VIr6Rh (space group P4/mmm) by PBEsol+DMFT → largest lasting magnetic moment of any d shell in the paramagnetic regime 0.110 Bohr magnetons, max. instantaneous d moment 1.811 Bohr magnetons
CrWCN (space group P3m1, no. 156) by PBEsol+DMFT → largest lasting magnetic moment of any d shell in the paramagnetic regime 0.312 Bohr magnetons, max. instantaneous d moment 1.938 Bohr magnetons, quasi-particle mass in units of the bare band mass 1.278
NbMoCoAl9 (space group P312) by PBEsol+DMFT → largest lasting magnetic moment of any d shell in the paramagnetic regime 0.384 Bohr magnetons, max. instantaneous d moment 1.776 Bohr magnetons
VCrIrSi(110) slab (space group F-43m, no. 216), 6.2 Å thick film by PBEsol+DMFT → largest lasting magnetic moment of any d shell in the paramagnetic regime 2.956 Bohr magnetons, max. instantaneous d moment 3.358 Bohr magnetons
TiCoAl2(11-20) slab (space group R-3m, no. 166), 5.5 Å thick film by PBEsol+DMFT → largest lasting magnetic moment of any d shell in the paramagnetic regime 0.796 Bohr magnetons, max. instantaneous d moment 1.803 Bohr magnetons, quasi-particle mass in units of the bare band mass 1.849
SrMnF6 (space group R-3m, no. 166) by PBEsol+DMFT → largest lasting magnetic moment of any d shell in the paramagnetic regime 2.949 Bohr magnetons, max. instantaneous d moment 3.100 Bohr magnetons
VSn4Se10 (space group C2/m, no. 12), 2D slab, number of layers: 1 by PBEsol+DMFT → largest lasting magnetic moment of any d shell in the paramagnetic regime 1.117 Bohr magnetons, max. instantaneous d moment 1.986 Bohr magnetons, quasi-particle mass in units of the bare band mass 1.806
VFe2Sn3 (space group Cmmm, no. 65) by PBEsol+DMFT → largest lasting magnetic moment of any d shell in the paramagnetic regime 1.819 Bohr magnetons, max. instantaneous d moment 2.319 Bohr magnetons